Calculated properties

When a neutral vacancy on the Ga sublattice (V_Ga) (site 1 of 6) in Ga6InSb7 (P1) (28-atom cell, from the pure elements) is calculated with SOGGA (remark: doubtful: it includes the strain energy of another functional's geometry), the formation energy is 2.0 eV.